We ran GGA-PBEsol on an arsenic-on-carbon substitution (As<sub>C</sub>) (site 4 of 4) in GeSi<sub>3</sub>C<sub>4</sub> (P3m1, #156) (1 in 16) and found that its a-axis lattice constant is 3.163 Å, its lattice parameter c is 10.35 Å, its mean dopant-site bond length (CN = 4) is 2.240 Å and its relative change in volume per atom is 4.738 %.
When a mercury-on-indium substitution (Hg<sub>In</sub>) (next to 4 N) in In<sub>4</sub>N<sub>3</sub>P (Pmm2, #25) (6.25% Hg) is calculated with r²SCAN, the a-axis lattice constant is 3.630 Å, the lattice parameter b is 7.478 Å, the lattice parameter c is 5.272 Å, the mean dopant-site bond length (CN = 4) is 2.356 Å and the relative change in volume per atom is 0.724 %.
When W<sub>4</sub>S<sub>7</sub>Te (P3m1, #156) is calculated with PBE+D3(BJ), the a-axis lattice constant is 3.193 Å and the lattice parameter c is 24.66 Å.
We ran GGA-PBE on Au<sub>2</sub>CuSn<sub>3</sub> (P-31m, #162) and found that its a-axis lattice constant is 7.526 Å and its lattice parameter c is 5.457 Å.
When Zr<sub>2</sub>TiN<sub>3</sub> (I4/mmm, #139) is calculated with r²SCAN, the a-axis lattice constant is 3.180 Å and the lattice parameter c is 13.49 Å.
When a vanadium-on-tungsten substitution in WMoO<sub>6</sub> (P4cc, #103) (1 in 4) is calculated with GGA-PBEsol, the a-axis lattice constant is 5.249 Å, the lattice parameter c is 7.964 Å, the mean dopant-site bond length (CN = 5) is 1.829 Å and the relative change in volume per atom is 1.823 %.
When GeSi7 (R3) is calculated with GGA-PBEsol, the a-axis lattice constant is 9.394 Å and the lattice parameter c is 5.745 Å.
When an indium-on-selenium substitution (In<sub>Se</sub>) in MgSe<sub>2</sub>O<sub>5</sub> (Pbcn, #60) (1 in 8) is calculated with GGA-PBEsol, the a-axis lattice constant is 7.211 Å, the lattice parameter b is 10.49 Å, the lattice parameter c is 5.881 Å, the mean dopant-site bond length (CN = 3) is 2.052 Å and the relative change in volume per atom is 4.146 %.